Simulation summary

Compound	System	Theory	Remark	E_seg at the most stable site (reference: most stable site in bulk Ru, negative = bound) [eV]
hcp Ru Σ7 (21-30)[0001] symmetric tilt GB with Co at the boundary	number of solute atoms per unit GB area = 1.64 nm⁻²	r²SCAN	this method missed its lab check	-0.58